{"compound": "Sc2NiB2", "space_group": "No. 47", "method": "PBE", "energy of formation [eV per atom]": -0.6}
{"compound": "NaCa2Fe2O5", "space_group": "No. 5", "method": "r2SCAN+U", "energy of formation [eV per atom]": -2.3}